According to HSE06, the C–vacancy complex (C_Si–V_N) in β-Si3N4 (charge -2, spin 1/2, on the N site with 3 Si at a mean 1.74 Å, about C1 symmetry, nucleus: N with 2 Si at 1.62 Å, 2.71 Å from the atom with the most spin) has a smallest-magnitude principal value of the ¹⁴N hyperfine tensor of 7.68 MHz, a ¹⁴N A-tensor eigenvalue of intermediate magnitude of 7.72 MHz, a principal ¹⁴N hyperfine coupling constant of largest magnitude of 10.6 MHz and a core-polarization correction to the ¹⁴N Fermi-contact hyperfine coupling of -0.58 MHz.